DFT results

* Ta5Al in Cmmm: DFT (r2SCAN) optical absorption per unit volume of a small spherical particle in water between 400 and 700 nm 14 μm²/μm³, optical absorption per unit volume of a small spherical particle in water between 700 and 1350 nm 4.7 μm²/μm³
* alpha-SrHfSe3: r2SCAN+rVV10 E above hull 2 meV/atom, cohesive energy 5.23 eV/atom, density 6.56 g cm⁻³, spin-orbit-corrected formation energy per atom -1.878 eV/atom
* hexagonal InNbS2 in P-6m2: DFT (r2SCAN) density of states at the Fermi level 0.38 per eV per atom
* BiSb11 in Cm: r2SCAN+rVV10 heat of formation 0.0 eV/atom
* rhombohedral La2Pd6P in R-3m: DFT (r2SCAN) bulk modulus B_0 125 GPa
* monoclinic KGaP2O7 in P21/c: DFT (r2SCAN) V_zz(K) -1.43 ×10²¹ V/m², EFG asymmetry parameter η at the K site 0.14, unsigned quadrupole coupling constant (QCC) of K 2.08 MHz, highest K NQR frequency 1.04 MHz, V_zz(Ga) -1.04 ×10²¹ V/m², EFG asymmetry parameter η at the Ga site 0.38
* Ho2Te3 in Fddd: r2SCAN+rVV10 shifted to the HSE06 gap index of refraction along a at a wavelength of 589 nm 3.78, refractive index n_b at 589 nm 3.68, index of refraction along c at a wavelength of 589 nm 3.71
* orthorhombic CaNi5P3 in Cmcm: DFT (r2SCAN) reflectivity (450 nm) 46 %, reflectivity (550 nm) 55 %, reflectivity (633 nm) 53 %, reflectivity (650 nm) 53 %
* SrRh2Ga2B in P4/mmm: DFT (r2SCAN) first-neighbor distance r(Rh–B) 2.08 Å, first-neighbor distance r(Rh–Ga) 2.60 Å, first-neighbor distance r(Sr–B) 2.91 Å
* tetragonal ordered Hf0.5Zr0.5Al in P4/mmm: DFT (r2SCAN) Re(ε) at 633 nm 0.74, imaginary part of the dielectric function at 633 nm 16
* orthorhombic BaNi2P3 in Cmcm: DFT (r2SCAN) λ at the reflectance dip 420 nm, reflectance at the local minimum of the reflection spectrum 27 %
* cubic Cs2NaYCl6 in Fm-3m: hybrid DFT (HSE06) theoretical min. direct gap 6.51 eV, theoretical E_gap with SO coupling 6.47 eV
* Ba3SrCl4F4 in P4mm: DFT (r2SCAN) occupation n_5p per Ba atom 6.0, VBM-referenced center of mass of the occupied Ba 5p partial DOS -9.69 eV, occupation n_3p per Cl atom 5.8, VBM-referenced center of mass of the occupied Cl 3p partial DOS -0.70 eV, occupation n_2p per F atom 5.8, VBM-referenced center of mass of the occupied F 2p partial DOS -2.23 eV
* MnVF6 in P-1: r2SCAN+U Mn local moment 4.18 Bohr magnetons, V local moment 0.89 Bohr magnetons
* monoclinic HgCd2S3 in Cc: r2SCAN+rVV10 shifted to the HSE06 gap zero-frequency electronic refractive index 2.47, high-frequency dielectric constant 6.10, n at 589 nm 2.65, long-wavelength birefringence 0.007, double refraction for 589 nm light 0.011, energy at which direct absorption first reaches 1 per micrometre 1.54 eV
* Ba4As2O in Cmce: r2SCAN+rVV10 elastic constant C11 75.5 GPa, elastic constant C12 22.4 GPa, elastic constant C13 32.0 GPa, elastic constant C22 72.1 GPa, elastic constant C23 35.0 GPa, elastic constant C33 57.8 GPa
* C10H22Cl2CuN2 in C2: r2SCAN+rVV10 elastic constant C46 0.0 GPa
* FeV2S4 in C2/m: DFT (r2SCAN) average atomic basin volume of iron from Bader analysis 10.1 Å^3, average atomic basin volume of vanadium from Bader analysis 9.6 Å^3, average atomic basin volume of sulfur from Bader analysis 21.8 Å^3
* triclinic C17H15ClN2O5 in P-1: r2SCAN+rVV10 E(VB) − E(VB−1) 0.18 eV
* orthorhombic DyAlGe in Cmcm: DFT (r2SCAN) average atomic basin volume of dysprosium from Bader analysis 17.4 Å^3, average atomic basin volume of aluminum from Bader analysis 15.1 Å^3, average atomic basin volume of germanium from Bader analysis 27.8 Å^3
* orthorhombic H2SeO3 in P212121: r2SCAN+rVV10 elastic constant C11 80.8 GPa, elastic constant C12 16.1 GPa, elastic constant C13 7.3 GPa, elastic constant C22 26.8 GPa, elastic constant C23 15.0 GPa, elastic constant C33 41.2 GPa
* orthorhombic BaAg2ZrS4 in I222: r2SCAN+rVV10 shifted to the HSE06 gap zero-frequency electronic refractive index 2.55, high-frequency dielectric constant 6.49, n at 589 nm 2.83, long-wavelength birefringence 0.064, double refraction for 589 nm light 0.151, energy at which direct absorption first reaches 1 per micrometre 1.91 eV
* rhombohedral Na3Ag5Br8 in R-3m: r2SCAN+rVV10 electron band mass 0.27 m_e
* monoclinic HfPd8Ga2 in C2/m: DFT (r2SCAN) ħω_p (intraband, unscreened) 3.88 eV, smallest eigenvalue of the unscreened plasma frequency tensor 3.47 eV, localised surface plasmon Q factor (−ε_1/ε_2) for 633 nm light 0.07, solar absorptance at zero transmittance 40 %, T_lum (film thickness 10 nm) 24 %, energy width ΔE of the hyperbolic window 0.00 eV
* orthorhombic Sc4InSbO in Cmcm: DFT (r2SCAN) magnetic polarization J 0.13 T, degree of spin polarisation at the Fermi energy 11 %
* hexagonal Y10Ge3Sb3 in P-62m: DFT (r2SCAN) mean atomic volume 26 Å3/atom
* AuRhTe2 in R-3m: r2SCAN+rVV10 heat of formation -0.2 eV/atom
* triclinic Li2Fe5(PO4)4 in P-1: r2SCAN+U first-neighbor distance r(P–O) 1.51 Å, first-neighbor distance r(Fe–O) 1.92 Å, first-neighbor distance r(Li–O) 1.96 Å
* hexagonal MgRh6Bi4 in P-6m2: DFT (r2SCAN) optical absorption per unit volume of a small spherical particle in water between 400 and 700 nm 14 μm²/μm³, optical absorption per unit volume of a small spherical particle in water between 700 and 1350 nm 5.4 μm²/μm³
* hexagonal Ti2RuAl3 in P63/mmc: DFT (r2SCAN) first-neighbor distance r(Ru–Al) 2.53 Å, first-neighbor distance r(Ti–Al) 2.90 Å
* hexagonal MnPdP in P-62m: DFT (r2SCAN) avg. Bader charge (Mn) 0.83 e, avg. Bader charge (Pd) -0.12 e, avg. Bader charge (P) -0.71 e
* Ba2Pt6CuSi in R-3m: DFT (r2SCAN) average atomic basin volume of barium from Bader analysis 24.6 Å^3, average atomic basin volume of platinum from Bader analysis 22.8 Å^3, average atomic basin volume of copper from Bader analysis 11.6 Å^3, average atomic basin volume of silicon from Bader analysis 10.4 Å^3